Simulation summary

crystal & method & remark & harmonic free energy of adsorption at 10 Pa (200 °C) [eV] & harmonic free energy of adsorption at 10 Pa (300 °C) [eV] & harmonic free energy of adsorption at 10 Pa (400 °C) [eV] \\
\hline
N$_2$H$_4$* on Ir(211) & rev-vdW-DF2 & this method missed its lab check on binding energies & -0.78 & -0.53 & -0.27 \\
HN(CH$_3$)$_2$ adsorbed on the N-terminated (10$\bar{1}$1) surface of ε-TaN & RPBE//rev-vdW-DF2 & the same calculation in rev-vdW-DF2 missed its lab check on binding energies & 0.18 & 0.43 & 0.68 \\
CH$_3$Cl adsorbed on Si-terminated MnP-type RhSi(011) (axes b < a < c) & rev-vdW-DF2 & this method missed its lab check on binding energies & 0.61 & 0.82 & 1.02 \\
CH$_3$I surface species on an WSi$_2$(112) slab (tetragonal, Si-terminated) & optB88-vdW//rev-vdW-DF2 & the same calculation in rev-vdW-DF2 missed its lab check on binding energies & 0.53 & 0.74 & 0.95 \\
Al(C2H5)I2 adsorbed on Al-terminated Al3Ta(110) & optB88-vdW//rev-vdW-DF2 & the same calculation in rev-vdW-DF2 missed its lab check on binding energies & -0.80 & -0.51 & -0.23 \\
MoF$_6$* on Mo(110) & rev-vdW-DF2 & this method missed its lab check on binding energies; an adsorbed state has a lower form, perhaps behind a barrier & -1.45 & -1.23 & -1.00 \\
O$_2$* on Si-terminated TiSi$_2$(021) (C49 phase, cell with a < c < b) & optB88-vdW//rev-vdW-DF2 & the same calculation in rev-vdW-DF2 missed its lab check on binding energies; some starts fell apart, so it may be short-lived & -1.67 & -1.43 & -1.19 \\
MoOBr4 adsorbed on Si-terminated tetragonal MoSi2(112) & RPBE//rev-vdW-DF2 & the same calculation in rev-vdW-DF2 missed its lab check on binding energies; the surface itself rearranges; some starts fell apart, so it may be short-lived & -0.47 & -0.20 & 0.08 \\
atomic F adsorbed on Si-terminated ZrSi2(021) (axes c < a < b) & rev-vdW-DF2 & this method missed its lab check on binding energies & -4.35 & -4.13 & -3.92 \\
CH$_3$CH(CH$_3$)NCHCHNC(CH$_2$)CH$_3$ on Ni-terminated δ-Ni$_2$Si(100), indexed with b < a < c & rev-vdW-DF2 & this method missed its lab check on binding energies & -1.39 & -1.04 & -0.69 \\
RuOF$_4$* on Ru(0001) & rev-vdW-DF2 & this method missed its lab check on binding energies & -3.28 & -3.00 & -2.74 \\
SiH$_2$Cl$_2$* on Rh(211) & rev-vdW-DF2 & this method missed its lab check on binding energies & 0.32 & 0.56 & 0.80 \\
CH$_3$F on Si-terminated TaSi$_2$(10$\bar{1}$2) & r2SCAN+rVV10//rev-vdW-DF2 & the same calculation in rev-vdW-DF2 missed its lab check on binding energies & 0.72 & 0.91 & 1.09 \\
CH$_3$CHCH$_2$* on Ni(111) & r2SCAN+rVV10//rev-vdW-DF2 & the same calculation in rev-vdW-DF2 missed its lab check on binding energies & -0.05 & 0.22 & 0.48 \\
CH$_3$C(CH$_2$)NH$_2$ on Al-terminated θ-CuAl$_2$(001) & RPBE//rev-vdW-DF2 & the same calculation in rev-vdW-DF2 missed its lab check on binding energies & 0.52 & 0.82 & 1.12 \\
HF adsorbed on Si-terminated PtSi(011) (axes b < a < c) & optB88-vdW//rev-vdW-DF2 & the same calculation in rev-vdW-DF2 missed its lab check on binding energies & 0.67 & 0.85 & 1.04 \\
CH2CO adsorbed on Si-terminated CoSi2(111) & RPBE//rev-vdW-DF2 & the same calculation in rev-vdW-DF2 missed its lab check on binding energies & 0.49 & 0.77 & 1.05 \\
CH$_3$NH$_2$* on W(110) & rev-vdW-DF2 & this method missed its lab check on binding energies & -0.14 & 0.11 & 0.35 \\
surface-bound MoO$_2$Br$_2$ on (001)-oriented, Mo/N-terminated beta-phase Mo$_2$N & RPBE//rev-vdW-DF2 & the same calculation in rev-vdW-DF2 missed its lab check on binding energies & -2.12 & -1.81 & -1.52 \\
Al(CH3CH(CH2)CH3)F2 adsorbed on Al-terminated Al3Ti(110) & r2SCAN+rVV10//rev-vdW-DF2 & the same calculation in rev-vdW-DF2 missed its lab check on binding energies & -0.83 & -0.55 & -0.27 \\
CH2NH adsorbed on N/Ti-terminated TiN(100) & rev-vdW-DF2 & this method missed its lab check on binding energies & 0.17 & 0.41 & 0.65 \\
CH$_3$C(O)CHCCH$_2$ adsorbed on the Al/Sc termination of Al$_3$Sc(111) & rev-vdW-DF2 & this method missed its lab check on binding energies & -1.76 & -1.45 & -1.14 \\
SiCl3F adsorbed on Si-terminated IrSi(011) (axes b < a < c) & r2SCAN+rVV10//rev-vdW-DF2 & the same calculation in rev-vdW-DF2 missed its lab check on binding energies & 0.70 & 0.94 & 1.17 \\
SiCl2 adsorbed on Ru/Si-terminated CsCl-type RuSi(110) & rev-vdW-DF2 & this method missed its lab check on binding energies & -1.24 & -0.98 & -0.73 \\
CH$_3$CH(CH$_3$)NCHCH$_3$ adsorbed on the Al/Ni termination of NiAl(110) & rev-vdW-DF2 & this method missed its lab check on binding energies & 0.34 & 0.60 & 0.86 \\
SiH2F2 adsorbed on Si-terminated NiSi2(111) & r2SCAN+rVV10//rev-vdW-DF2 & the same calculation in rev-vdW-DF2 missed its lab check on binding energies & 0.85 & 1.06 & 1.27 \\
SiCl2I2 adsorbed on Co/Si-terminated CoSi(100) & r2SCAN+rVV10//rev-vdW-DF2 & the same calculation in rev-vdW-DF2 missed its lab check on binding energies; an adsorbed state has a lower form, perhaps behind a barrier; the slab's lower magnetic state isn't used & -0.24 & 0.03 & 0.29 \\
CoCl2 adsorbed on Co(0001) & RPBE//rev-vdW-DF2 & the same calculation in rev-vdW-DF2 missed its lab check on binding energies & -0.69 & -0.43 & -0.17 \\
Al/Rh-terminated RhAl(110) surface with adsorbed Al(N(CH$_3$)$_2$)2F & optB88-vdW//rev-vdW-DF2 & the same calculation in rev-vdW-DF2 missed its lab check on binding energies & -1.33 & -1.02 & -0.71 \\
CH$_3$NCH$_2$ adsorbed on the Si-terminated TiSi(210) surface (b < c < a) & r2SCAN+rVV10//rev-vdW-DF2 & the same calculation in rev-vdW-DF2 missed its lab check on binding energies & -0.41 & -0.13 & 0.14 \\